r²SCAN gives full-Heusler Co2CrGa a plasma energy ħω_p of 2.95 eV, an rms electron group velocity at EF of 2.78 ×10⁵ m/s, a ρ0λ product of 16.4 ×10⁻¹⁶ Ω m² and a spin polarization of the current of 71 %.